[DD-RSH-CAM] α-As2Te3 in C2/m, interstitial Si (remark: the guest may have taken a host atom's site): nearest-neighbor Si-As distance (charge state 0) = 2.40 angstrom